Calculated properties

When a neutral Ge vacancy in La2GeMoO8 [I-4] (48-atom cell) is calculated with r2SCAN meta-GGA, the M_tot per cell is 4 μB and the maximum site-projected spin moment is 0.794 μB.